compound; space group; case; theory; remark; result
MoN4Ta2W; #10; neutral missing tantalum atom (site 2 of 2), 32-atom cell, from the pure elements; BEEF-vdW; doubtful: it includes the strain energy of another functional's geometry; defect formation enthalpy ΔHf 1.49 eV
Mn2NPY(100); #63; 3.6 Å film; SOGGA; -; "spin polarization ratio near the Fermi energy -35.86 %; largest single-site spin moment (m_max) 3.617 Bohr magnetons"
Fe2SnBiO6; R3; -; HSE06 hybrid DFT; not the ground state; "mean density of states in a window of roughly ±0.4 eV centred on EF 0.002 states/eV per atom; largest single-site spin moment (m_max) 4.122 Bohr magnetons"
Co9Ir5; #156; manganese replacing cobalt (site 2 of 9), 11.1% Mn; DFT-LDA; doubtful; "mean density of states in a window of roughly ±0.4 eV centred on EF 1.284 states/eV per atom; spin polarization ratio near the Fermi energy -3.67 %; total spin moment ms of the cell 6.818 Bohr magnetons; largest single-site spin moment (m_max) 1.679 Bohr magnetons"
InNa2S4Tl; #10; cadmium replacing thallium, 1 in 4; DD-r²SCANH; doubtful: the k-mesh, or the interpolation on it, may be too coarse; "theoretical largest gap near EF 1.269 eV; theoretical energy gap between occupied and unoccupied states 0.058 eV"
AsGa7N3Sb3; #1; -; PET-OMAD-S (machine-learned potential); -; "GH 44.49 GPa; aggregate Young's modulus Y (VRH) 113.7 GPa; highest phonon frequency at q = 0 for the cell used in the calculation 509.5 cm^-1; enthalpy of mixing ΔH_mix from the R3 end members Ga7N3As4 and Ga7N3Sb4 9.290 meV/atom; Poisson's ratio (Voigt–Reuss–Hill average) 0.278; longitudinal sound speed in the polycrystalline material 4.842 km s⁻¹"
F4GeMg; #1; -; rVV10; -; K0 29 GPa
Mo2VO6; P42/mnm; -; GGA-PBEsol; doubtful; ΔHf -2.14 eV atom⁻¹
InSe2V(11-20); #187; 9.8 Å film; PET-OMAD-S (machine-learned potential); -; surface formation energy 0.86 J/m2
SbTi5(010); #65; 13.0 Å film; GGA-PBEsol; -; surface formation energy 2.26 J/m2
Cd2Hg6SSe3Te4; #6; -; Stillinger-Weber (force field); -; "aggregate shear-wave velocity VS 1.555 km s⁻¹; ΘD (elastic) 166.4 K"
AlBGa4N4Sb2; #8; -; HISS; -; theoretical VBM–CBM gap 0.00 eV
AgSb5Sn4; #139; -; HSE06 hybrid DFT; doubtful: it includes the strain energy of another functional's geometry; ΔHf 0.09 eV atom⁻¹
Mg5SrZn2; #71; silver replacing magnesium (10-fold site), 1 in 15; GGA-PBEsol; -; substitutional energy -0.25 eV
Li2O(001); #136; 18.4 Å film; rigid-ion Morse (force field); -; surface formation energy 1.04 J/m2
B6NbV4; #65; tantalum replacing vanadium (site 2 of 2), 1 in 16; GGA-PBEsol; -; substitutional energy 0.27 eV